Computed values

Q: What does a collision-limit estimate on ωB97M(2)//PBE0-D3(BJ) give for the gas-phase reaction Ir(acac)(C4H6) → Ir(C4H6) + acac (C4H6: butadiene, acac: acetylacetonato) (remark: not checked against measurements)?
A: The upper-bound log10 k(p→∞) at 200 °C, with k in s⁻¹ is -36.1, the upper-bound log10 k(p→∞) at 300 °C, with k in s⁻¹ is -26.1 and the upper-bound log10 k(p→∞) at 400 °C, with k in s⁻¹ is -19.0.

Q: What does r²SCAN+rVV10 give for the reaction HfCl4 → HfCl3* + Cl* (dissociative adsorption) on bare rutile TiO2(110) (periodic surface cell, 1.15 nm²) (remark: sensitive to the slab's thickness)?
A: The new Hf-O bond length in the product is 1.92 Å and the new Cl-Ti bond length in the product is 2.25 Å.